| Formula | Space group | Method | Distance to the next valence band [eV] |
|---|---|---|---|
| BeLa2BaO5 | P2_1/c | r²SCAN | 0.05 |
| Cd2TeSe | R3m | r2SCAN+rVV10 | 0.00 |
| TlNa2K3Br6 | C2/m | r2SCAN+rVV10 | 0.83 |
| K2HfB2O6 | R-3m | r²SCAN | 0.28 |
| VAg2O3F | P2_1/c | r²SCAN | 0.00 |
| TiAl4O8 | C2/m | r²SCAN | 0.09 |
| defect chalcopyrite ZnGa2Te4 | I-4 | r2SCAN+rVV10 | 0.00 |
| TlBS3 | P2_1/c | r²SCAN | 0.06 |
| NbLi3O4 | P2/c | r²SCAN | 0.05 |
| Na2RbBO3 | Pmmn | r²SCAN | 0.00 |
| GaYPbCl6 | P4_2nm | r2SCAN+rVV10 | 0.09 |
| BiBa6Sb2As | P2_1/c | r2SCAN+rVV10 | 0.00 |